Computed values

With LDA on r²SCAN+rVV10 geometries, we obtain for a polar o-phase (Pca21) Hf₀.₅Zr₀.₅O₂ (111) film with 4 layers of metal ions and vacuum on both sides (Ps along c, interleaved Hf and Zr atomic layers, H⁺(ads) on the negative surface and OH⁻(ads) on the positive, 1 each per 45 Å² cell) (remark: not checked against measurements) a surface formation energy (mean of both faces, relative to the crystal and free H2O at 0 K) of 1.13 J/m2, a formation energy relative to monoclinic P21/c bulk and gas-phase H₂O at 0 K of 444.9 meV per cation, a total energy of the corresponding bulk phase relative to the bulk m-phase (P21/c) of 43.3 meV per cation and a reaction energy relative to the bare film per pair of charges added to the surfaces, with uptake of H₂O (negative if favorable) of -2.429 eV. Calculations on an isolated slab with 6 metal-atom layers built from bulk P21/c ZrO₂ in the (100) orientation (surface loading of 4 H₂O for every 28 Å² of each face) with one-shot HSE06 on r²SCAN+rVV10 orbitals and geometries (remark: the same calculation in r2SCAN+rVV10 missed its lab check) yield a surface formation energy (mean of both faces, relative to the crystal and free H2O at 0 K) of -0.59 J/m2 and an adsorption energy per H₂O relative to the bare film (negative if favorable) of -0.960 eV. With r²SCAN on r²SCAN+rVV10 geometries, we obtain for a free-standing (010) film of 4 cation layers cut from polar orthorhombic (Pca21) HfO2 (polar axis c, in-plane lattice relaxed, with areas as cut, bare) (remark: not checked against measurements) a surface formation energy (mean of both faces) of 2.03 J/m2, an excess energy over the monoclinic bulk crystal (space group P21/c) of 896.1 meV per cation, a total energy of the corresponding bulk phase relative to the bulk m-phase (P21/c) of 61.7 meV per cation and a magnitude of the vacuum-level step across the film of 0.00 eV.